Ca2TiSnO6 [Fm-3m] by HISS (remark: doubtful) → mean electron effective mass 2.01 electron masses
HfNb2WO10 [P4mm] by DFT-r2SCAN → mean electron effective mass 0.91 electron masses
Al7GaC2O8 [Cm] by DFT-r2SCAN → mean electron effective mass 0.39 electron masses
Pb3Cd2S2Se3 [R3m] by vdW-DF3-opt1 (remark: doubtful) → mean electron effective mass 0.15 electron masses
HgB2C8N8 [P-3m1] by r²SCAN+D3(BJ)-ATM → mean electron effective mass 1.35 electron masses
Fr2CsBiH2F4 [I4/mmm] by DFT-PBEsol → mean electron effective mass 1.06 electron masses
Bi2ZrO5 [Cmc21] by DFT-r2SCAN → mean electron effective mass 0.44 electron masses
CdHgZn4Se6 [P3m1] by DFT-r2SCAN → mean electron effective mass 0.09 electron masses
NaFe2IO6 [R3] by HISS → mean electron effective mass 8.26 electron masses
SrCaAuSb [F-43m] by WC (remark: doubtful) → mean electron effective mass 0.33 electron masses
LiMgP [P63mc] by DFT-PBEsol → mean electron effective mass 0.36 electron masses
K2HgBr2Cl2 [C2/m] by DFT (LDA) → mean electron effective mass 0.34 electron masses
Mg2Pb4S3Se3 [Cm] by DFT-PBEsol → mean electron effective mass 0.25 electron masses
Pb4Zn2Se3Te3 [Cm] by DFT-PBEsol → mean electron effective mass 0.53 electron masses
Rb2NaInI4 [P2/m] by TASK → mean electron effective mass 0.69 electron masses
ZnCdSn2P2As2 [C2] by DFT-r2SCAN → mean electron effective mass 0.04 electron masses
Cu2ZnGeS3Te [Cm] by SCAN → mean electron effective mass 0.12 electron masses
Cd3HgZn3Se7 [R3m] by DFT-r2SCAN → mean electron effective mass 0.08 electron masses
LiLu2TaO6 [P21/c] by DFT-r2SCAN → mean electron effective mass 1.33 electron masses
Cu2MnSiSe4 [I-42m] by TASK → mean electron effective mass 0.17 electron masses
Ta3NbCo4Si4 [P-43m] by M06-SX → mean electron effective mass 1.06 electron masses
InAl4SbP4 [Cm] by DFT-PBEsol (remark: doubtful) → mean electron effective mass 0.35 electron masses
BaHfP2O8 [P-3m1] by DFT-r2SCAN → mean electron effective mass 0.73 electron masses
Cs2NaTaTe3Se [Cm] by DFT-PBEsol → mean electron effective mass 0.72 electron masses
AlNbO4 [F-43m] by AM05 → mean electron effective mass 2.38 electron masses
Ga4Se2TeS3 [P1] by DFT-r2SCAN → mean electron effective mass 0.23 electron masses
Ge4SF6 [R3] by PBEsol+D3(BJ) → mean electron effective mass 0.91 electron masses
Be2Si2PSb3 [C2] by rVV10 → mean electron effective mass 0.36 electron masses
MgZnGeSeS3 [P1] by WC → mean electron effective mass 0.23 electron masses
Ag3NbS2TeSe [Cm] by vdW-DF3-opt1 (remark: doubtful) → mean electron effective mass 1.15 electron masses
Sc2GaAl3P6 [P31m] by DFT-HSE06 (remark: doubtful) → mean electron effective mass 1.82 electron masses
Cd5S2Se2Te [Imm2] by DFT (LDA) → mean electron effective mass 0.05 electron masses